When monoclinic GaIn3P2Sb2 [Cm] is calculated with DFT (PBEsol), the energy of formation is -0.11 eV/atom.
We ran BLYP on orthorhombic AgLaSrSTe2 [Cmcm] (remark: doubtful: it includes the strain energy of another functional's geometry) and found that its energy of formation is -1.46 eV/atom.
When tetragonal CoLaGeN [P4/nmm] is calculated with DFT (PBEsol), the energy of formation is -0.92 eV/atom.
We ran MS-PBEl on SrCu2PbSb2 [P-3m1] and found that its energy of formation is -0.32 eV/atom.